Computed values

* tetragonal AlNi6Zr (#123), at 4 GPa: GGA-PBEsol N(E) within ~0.2 eV of E_F 0.730 states/eV per atom
* orthorhombic WTaCN (#25): HSE06 N(E) within ~0.2 eV of E_F 0.048 states/eV per atom
* orthorhombic Nb3TaCN (#44): HSE06 N(E) within ~0.2 eV of E_F 0.615 states/eV per atom
* hexagonal Lu4C2SSe (#187), on the lattice of Sc4C2SSe: HSE12 N(E) within ~0.2 eV of E_F 0.015 states/eV per atom
* orthorhombic ScBa2O3 (#71), +1.5% uniaxial strain along [001], other dimensions held: GGA-PBEsol N(E) within ~0.2 eV of E_F 0.137 states/eV per atom, strain-induced change in total energy 2.024 meV/atom, longitudinal stress in uniaxial tension (+) or compression (−) 2.321 GPa
* L12 GaFe3, +1% biaxial strain in the (001) plane: r²SCAN N(E) within ~0.2 eV of E_F 0.394 states/eV per atom, average electron speed at the Fermi level 3.651 10⁵ m/s, spin polarisation of the electronic states near the Fermi level -39.51 %, largest atomic spin magnetic moment 2.600 μB, strain-induced change in total energy 0.555 meV/atom, average in-plane normal stress (+ tensile, − compressive) 0.607 GPa [experiment: unstrained GaFe3 (Fm-3m): ordered moment 2.18 μB (for Fe, 298 K, site D)]
* monoclinic Al2In2N3As (#6), -2% biaxial strain in the (001) plane: GGA-PBEsol N(E) within ~0.2 eV of E_F 0.136 states/eV per atom, strain-induced change in total energy 8.373 meV/atom, average in-plane normal stress (+ tensile, − compressive) -4.364 GPa
* cubic FeBaO3 (#221), -0.75% biaxial strain in the (001) plane: LDA+U N(E) within ~0.2 eV of E_F 0.173 states/eV per atom, spin polarisation of the electronic states near the Fermi level 65.16 %, largest atomic spin magnetic moment 3.621 μB, strain-induced change in total energy 1.348 meV/atom, average in-plane normal stress (+ tensile, − compressive) -2.227 GPa